At the DFT (r2SCAN) level, CaScAu4Al2 in R-3m shows an abs(C_Q) for Sc of 5.24 MHz, a highest Sc NQR frequency of 1.12 MHz, a principal EFG component V_zz at the Al site of 2.61 ×10²¹ V/m², an EFG asymmetry (Al) of 0.00, an abs(C_Q) for Al of 9.26 MHz and a highest Al NQR frequency of 2.78 MHz.